Calculated properties

amorphous In-Ga-Zn oxide (In:Ga:Zn = 2:1:3), O atom (bonded to 1 In, 1 Ga and 1 Zn; 3.61 Å from the defect) at an O vacancy holding two H (charge +2; as one H on metal and a hydroxyl; the missing O was bonded to 1 In and 3 Zn; nearest metals Zn at 1.7 Å, Zn at 2.2 Å, Zn at 2.2 Å, In at 2.5 Å and Zn at 3.0 Å)
functional: r²SCAN
remark: such values missed their lab check; a learned potential made the glass
¹⁷O quadrupolar coupling constant C_Q: 4.20 MHz
quadrupole asymmetry parameter η: 0.72

the gas-phase reaction SeH(OSiMe3) → Se + SiMe3(OH)
functional: r²SCAN-D4//PBE0-D3(BJ)
remark: not checked against measurements; the products need a change of spin
enthalpy of activation, ΔH‡, at T = 298 K for one step: 161.4 kJ/mol

gas-phase dissociative ionization e⁻ + SiEt(OMe) → Si(OMe) + C2H5⁺ + 2 e⁻
functional: r²SCAN-D4//ωB97X-D3(BJ)
remark: not checked against measurements
thermochemical threshold Eth(0 K): 10.98 eV

V_O near an interface of Hf0.5Zr0.5O2/SiO2/Si(001), 0.9 Å into the amorphous SiO2 from interface 2, the first interface of SiO2 with Hf0.5Zr0.5O2, total charge +1, reaction: H in the O vacancy → the vacancy + H on a nearby anion
functional: r²SCAN + harmonic transition-state theory
remark: one path at one site in one model; only H's modes are counted, with one too many at the saddle; no tunnelling; not checked against measurements
H/D KIE for the forward step at 125 °C: 0.7
H/D KIE for the forward step at 400 °C: 0.8
kr,H/kr,D at 125 °C: 1.4
kr,H/kr,D at 400 °C: 1.3

CH3CHNCH3 on the Ni/Si-terminated (111) surface of NiSi
functional: optB88-vdW//rev-vdW-DF2
remark: the same calculation in rev-vdW-DF2 missed its lab check on binding energies
harmonic free energy of adsorption at 10 Pa and 200 °C: -0.78 eV
harmonic free energy of adsorption at 10 Pa and 300 °C: -0.49 eV
harmonic free energy of adsorption at 10 Pa and 400 °C: -0.20 eV

α-cristobalite SiO2(101) slab bearing 4.9 NH2 per square nanometer of surface, band of the rock of CH3 bonded to Si (the highest in wavenumber of 3 such; 3 modes per cell) at the reacting site after the step N-H* + SiMe3(NMe2) → N-SiMe3* + HNMe2, in-plane cell area of 1.6 nm²
functional: rev-vdW-DF2
remark: such values missed their lab check in r2SCAN+rVV10; one of several forms of this termination; the product may have lower forms
harmonic vibrational frequency (intensity-weighted average): 846 cm-1

gaseous HfCl3(Me-amd), name: trichloro(N,N'-dimethylacetamidinato)hafnium
functional: ωB97X-D3(BJ)
zero point energy (ZPE): 3.694 eV

low-density amorphous InGaZnO4 (5.53 g/cm³), mean spectrum of 8 random O atoms, pristine, quenched model 1, 1 eV broadening, energies calibrated against the measured ZnO peak
functional: r²SCAN with a full core hole
remark: such values missed their lab check; a learned potential made the glass
oxygen K-edge photoabsorption onset (defined by σ reaching 0.25 Mb): 531.72 eV
center of gravity of the O K-edge absorption from 528 to 548 eV: 538.41 eV
photon energy at the only peak of the oxygen K-edge X-ray absorption spectrum: 534.1 eV